Calculated properties

W(110) (bare) against a-Si3N4 terminated by NH2 at 4.3 per nm² and NH at 4.3 per nm², initial uptake of MoCl5 after the inhibitor benzenethiol (100 Pa; a full layer wherever it stays), precursor pressure of 10 Pa / transition-state theory on optB88-vdW//r2SCAN+rVV10 (no better than guessing on published processes) (remark: r2SCAN+rVV10 missed its lab check on sticking probabilities; first steps on ideal surfaces, not a film's selectivity; one patch of a glass that a learned potential made; the limits are for a further step that takes 1 s or no time; the slab has a lower form; this approach missed its lab check on selectivity; uptake on Si3N4 may be too high; uptake on W(110) is rough) / lower limit of log10 of the uptake rate on W(110) over that on Si3N4 (400 °C): 6.3 / lower limit of log10 of the uptake rate on W(110) over that on Si3N4 (550 °C): 2.8 / upper limit of log10 of the uptake rate on W(110) over that on Si3N4 (400 °C): 20.4 / upper limit of log10 of the uptake rate on W(110) over that on Si3N4 (550 °C): 17.7